Simulation summary

When an O atom (bonded to 2 In and 1 Ga; 3.80 Å from the defect) at an O vacancy (charge 0; the missing O was bonded to 3 In; nearest metals In at 1.7 Å, In at 1.8 Å, In at 2.1 Å, Zn at 3.1 Å and In at 3.2 Å) in amorphous-phase InGaZnO4 is calculated with HSE06 on r²SCAN geometries (remark: such values missed their lab check; a learned potential made the glass), the nuclear quadrupole coupling constant C_Q of ¹⁷O is 5.83 MHz.